neutral C atom interacting with a neutral Ta atom in vacuum, lowest state found, classical two-body scattering using the repulsive portion of V(R), COM collision energy by scalar-relativistic Hartree-Fock (remark: not checked against measurements) => momentum-transport cross section for collisions at 100 eV 2.60 Å², momentum-transport cross section for collisions at 300 eV 1.57 Å², momentum-transport cross section for collisions at 1000 eV 0.782 Å², momentum-transport cross section for collisions at 3000 eV 0.366 Å²
conversion of surface-bound cyclo[CCCH$_{2}$CH$_{2}$CCHCH$_{2}$CH] to cyclo[CCCH$_{2}$CH$_{2}$CCCH$_{2}$CH] by O adatoms, with OH* as co-product, on Ir(111) by r2SCAN+rVV10//rev-vdW-DF2 (remark: not checked against measurements) => Δ$_{r}$E for separately adsorbed species 0.11 eV
RuAl(110) slab with one Ti atom substituted at the Ru site 2.1 Å below its Al/Ru-terminated surface by r2SCAN+rVV10 on rescaled rev-vdW-DF2 geometries (remark: the same calculation in rev-vdW-DF2 missed its lab check on pure metals; the slab may have a lower magnetic state) => substitution energy of Ti for Ru relative to bulk Ti and bulk Ru -1.07 eV, energy change on moving the impurity to this site from an equivalent site 4.2 Å below the surface -0.94 eV
gas-phase dissociative ionization e⁻ + ZnCl2(NHMe2) → ZnCl2⁺ + HNMe2 + 2 e⁻ by ωB97M-V//ωB97X-D3(BJ) (remark: not checked against measurements) => minimum energy thermochemically required for the reaction at 0 K 12.78 eV
α-Al2O3 [R-3c], P on O's site, net spin 0 μB at charge +5 and 1 μB at charge +4 by r2SCAN (remark: it has rearranged away from the named sites; an unsure charge correction) => mass-weighted displacement ΔQ between charge states +5 and +4 1.57 amu^½ Å, max. atomic displacement, +5/+4 0.16 angstrom
underdense amorphous InGaZnO$_{4}$ of density 5.24 g/cm³, O atom (bonded to 1 In, 2 Ga and 1 Zn; 3.69 Å from the defect) at an O vacancy (charge 0; the missing O was bonded to 1 Ga and 2 Zn; nearest metals Zn at 1.4 Å, Zn at 1.6 Å, Ga at 1.6 Å, Zn at 3.5 Å and Ga at 3.6 Å) by LAK on r2SCAN geometries (remark: such values missed their lab check; a learned potential made the glass) => NQCC C_Q for ¹⁷O 3.61 MHz
rutile tin dioxide, hydrogen at an interstitial site complexed with zinc at the tin position (H$_{i}$–Zn$_{Sn}$), charge -1, atom: O with 2 Sn at 2.00 to 2.01 Å and 1 Zn at 2.14 Å, 2.1 Å from the defect by HSE06 ΔSCF on r2SCAN geometries (remark: such values missed their lab check) => change in oxygen 1s binding energy from its perfect-crystal value -1.25 eV
an isolated pair of neutral S and Lu atoms, lowest electronic state found, spin-unrestricted by scalar-relativistic r2SCAN => N$_{α}$ − N$_{β}$ at R = 0.6 Å 1, N$_{α}$ − N$_{β}$ at R = 0.7 Å 1, N$_{α}$ − N$_{β}$ at R = 0.8 Å 1, N$_{α}$ − N$_{β}$ at R = 0.9 Å 3, N$_{α}$ − N$_{β}$ at R = 1 Å 3, N$_{α}$ − N$_{β}$ at R = 1.1 Å 3
Si(OH)$_{2}$⁺ + F + 2e⁻ channel in electron ionization of gaseous SiF(OH)$_{2}$ by B2GP-PLYP-D3(BJ)//ωB97X-D3(BJ) (remark: not checked against measurements) => minimum energy thermochemically required for the reaction at 0 K 13.55 eV
an extra P atom in amorphous Ta36Si14N50, relaxed from the largest voids, mean over sites by PBEsol on r2SCAN geometries (remark: not checked against measurements; a learned potential made the glass; the glass settled further at some sites) => dissolution energy relative to bulk P 0.04 eV
amorphous In2O3, O atom (bonded to 4 In; 3.29 Å from the defect) at an O vacancy holding two H (charge +2; as one H on metal and a hydroxyl; the missing O was bonded to 4 In; nearest metals In at 2.1 Å, In at 2.5 Å, In at 2.8 Å, In at 2.9 Å and In at 3.5 Å) by r2SCAN (remark: not checked against measurements; a learned potential made the glass; without the cell's charged background, about 0.2 eV higher per unit of positive charge; with the core hole its sign may differ) => O 1s binding energy shift in the initial-state approximation, relative to the O mean in the pristine film 0.21 eV, initial-state ΔBE(O 1s) vs. the same atom without the defect 0.11 eV
monoclinic gallium oxide, chromium at the gallium position (CrGa), charge +1, spin 1, on the Ga site with 6 O at a mean 2.00 Å, about Cs symmetry, nucleus: Cr with 6 O at 1.85 to 2.02 Å, part of the defect and with the most spin by PBEsol on HSE06 geometries (remark: not checked against measurements) => C$_{Q}$(⁵³Cr) 28.3 MHz